First-principles data

We ran LDA on a sheet of LaYGeI2 in R3m (1 layer) (remark: doubtful) and found that its ionization energy is 5.0 eV. We ran optB88-vdW on a substitutional lanthanum impurity at the hafnium site (LaHf) in trigonal HfPt₂Se₃Te₃ in P3m1 (1 in 4) (remark: doubtful: the average over energy may be far from the value at the Fermi level itself, and can even change the other way) and found that its density of electronic states g(E) within roughly 0.4 eV on either side of the Fermi level is 0.241 states/eV per atom. When a sheet of trigonal HfSSe in P3m1 (4 layers) is calculated with HSE06@PBE, the calculated energy band gap is 1.4 eV. We ran PBE+D3(BJ) on a sheet of rhombohedral Ga₂TeSe in R3m (1 layer) and found that its formation energy from the elements is -0.3 eV per atom.